PET-OMat-S (machine-learned potential) gives a neutral vacancy on the tellurium sublattice (VTe) (site 6 of 6) in Mg₂BeCd₃Te₆ (magnesium beryllium cadmium telluride) (P3m1) (48-atom cell, chemical potentials of the pure elements) a formation energy of 2.7 eV.
PBEsol gives a neutral P vacancy (site 4 of 5) in In3Al3P5Sb (Cm) (36-atom cell, from the pure elements) (remark: doubtful) a formation energy of 2.8 eV.
SevenNet-0 (machine-learned potential) gives a neutral vacancy on the oxygen sublattice (VO) in Bi₂YbO₄Cl (P4/mmm) (32-atom cell, chemical potentials of the pure elements) a formation energy of -0.8 eV.
r2SCAN+rVV10 predicts that a neutral vacancy on the gold sublattice (VAu) in Ni₃AuO (nickel gold oxide) (Pm3̄m) (35-atom cell, chemical potentials of the pure elements) has a formation energy of 2.1 eV.
PBEsol predicts that a neutral vacancy on the hafnium sublattice (VHf) (14-fold site) in Hf₄O (hafnium oxide) (R3̄) (30-atom cell, O-rich growth conditions) (remark: doubtful) has a formation energy of 1.5 eV.
LDA gives a neutral In-on-Mg antisite (site 4 of 4) in Sr2Mg5In3 (P-4m2) (30-atom cell, from the pure elements) (remark: doubtful: it includes the strain energy of another functional's geometry) a formation energy of -0.8 eV.
PET-OMAD-S (machine-learned potential) predicts that neutral cadmium on the mercury site (CdHg) in Cd₄HgZnSe₆ (cadmium mercury zinc selenide) (P3m1) (48-atom cell, chemical potentials of the pure elements) has a formation energy of -0.7 eV.
HSE06 predicts that a neutral Bi interstitial in Pd6AgBi (P4/mmm) (32-atom cell, from the pure elements) (remark: doubtful: it includes the strain energy of another functional's geometry) has a formation energy of 2.9 eV.